Calculated properties

crystal	symmetry	system	method	remark	result
orthorhombic Pb3Ga8	Immm	-	DFT-PBEsol	-	formation energy 0.04 eV/atom
orthorhombic Cs2Ni3P2I2	Fmm2	-	DFT-PBEsol	-	atomic volume 28.4 Å³ per atom
hexagonal RhCu	P-6m2	(0001) plane strained biaxially by -2%	DFT-PBEsol	doubtful	N(E) within ~0.2 eV of E_F 1.310 states/eV per atom
WPt3	I4/mmm	-2.25% biaxial strain in the (001) plane	PET-OMat-S (machine-learned potential)	-	wavenumber of the lowest-lying optical phonon at the Brillouin zone centre (negative if imaginary) 111.8 1/cm